Task: estimate the r²SCAN+rVV10 result for C$_{5}$H$_{14}$N$_{2}$O$_{7}$Se$_{2}$V [P2$_{1}$].
Answer: electron mass within layers 30 m_e, electron density of states mass 12 m_e, effective density of conduction states at 300 K 1.1e+21 per cm³, distance to the next conduction band of its spin 0.00 eV, distance to the conduction bottom of the other spin 0.12 eV and hole mass 2.7 m_e

Q: What does DFT-r2SCAN give for PtMgCuO$_{4}$ [Imma]?
A: The energy above hull is 46 meV/atom, the cohesive energy is 4.56 eV/atom, the density is 7.33 g/cm³ and the formation energy with spin-orbit coupling is -1.338 eV/atom.

Q: What does r²SCAN+rVV10 give for ordered CdGeAs$_{1.5}$P$_{0.5}$ [C2]?
A: The bulk modulus is 67 GPa.

Q: What does r²SCAN+U give for MoULi$_{2}$O$_{6}$ [P1]?
A: The electron mass (at 16° from [1−1−1]) is 34 m_e.

Q: What does DFT-r2SCAN give for Ca$_{3}$SiO [Imma]?
A: The electron mass (along a) is 0.14 m_e, the electron mass (along c) is 0.14 m_e and the electron mass (along b) is 0.15 m_e.

Task: estimate the DFT-r2SCAN result for Rh$_{3}$MgSr$_{3}$ [Cmcm].
Answer: unscreened plasma energy of free electrons 2.41 eV, least unscreened plasma energy over polarisations 1.80 eV, lowest plasmon 6.80 eV, sunlight absorbed by an opaque piece 49 %, daylight through a 10 nm film 29 % and width of hyperbolic range 0.00 eV

Task: estimate the DFT-r2SCAN result for Cu$_{2}$Pd [C2/m].
Answer: resistivity times mean free path along worst axis 11.5 ×10⁻¹⁶ Ω m²

Q: What does DFT-r2SCAN give for Pt$_{2}$CaBa$_{2}$ [Immm]?
A: The colour CIELAB (L*) is 68, the colour CIELAB (a*) is 2, the colour CIELAB (b*) is 0.00 and the colour CIELAB (C*) is 2.

Task: estimate the DFT-r2SCAN result for Bi$_{2}$O$_{3}$ [P1].
Answer: mean Bader charge (Bi) 1.87 e and mean Bader charge (O) -1.25 e

Q: What does DFT-r2SCAN give for Ag$_{3}$Li$_{4}$RbF$_{12}$ [Im$\bar{3}$]?
A: The reflectance (450 nm) is 13 %, the reflectance (550 nm) is 11 %, the reflectance (633 nm) is 11 % and the reflectance (650 nm) is 11 %.

Q: What does DFT-r2SCAN give for Tm10S19 [P42/n]?
A: The bulk over shear modulus is 1.75, the longitudinal sound speed is 4.97 km/s, the transverse sound speed is 2.83 km/s, the mean sound speed is 3.15 km/s, the Debye temperature is 348 K and the minimum lattice thermal conductivity is 0.82 W/(m K).

Q: What does DFT-r2SCAN give for CuBaTeO$_{6}$ [P312]?
A: The electron mass (in the ab plane) is 4.1 m_e and the electron mass (along c) is 24 m_e.

Q: What does DFT-r2SCAN give for Ba2Sr5Mg [Pbam]?
A: The site moments (Ba) is -0.03 μB and the site moments (Mg) is 0.12 μB.

Task: estimate the DFT-HSE06 result for PbMgS$_{2}$O$_{8}$ [C2/m].
Answer: calculated least direct gap 6.49 eV, calculated band gap with spin-orbit coupling 5.45 eV and calculated least direct gap with spin-orbit coupling 5.61 eV

Q: What does DFT-r2SCAN give for MnNd$_{4}$OSe$_{6}$ [P6$_{3}$mc]?
A: The field gradient Vzz (Mn) is 0.48 ×10²¹ V/m², the field gradient's asymmetry (Mn) is 0.00, the quadrupole coupling size (Mn) is 3.85 MHz, the highest NQR line (Mn) is 1.15 MHz, the field gradient Vzz (O) is 1.03 ×10²¹ V/m² and the field gradient's asymmetry (O) is 0.00.

Task: estimate the DFT-r2SCAN result for Rb$_{6}$Te$_{2}$O$_{9}$ [C2/c].
Answer: volume 21 Å³ per atom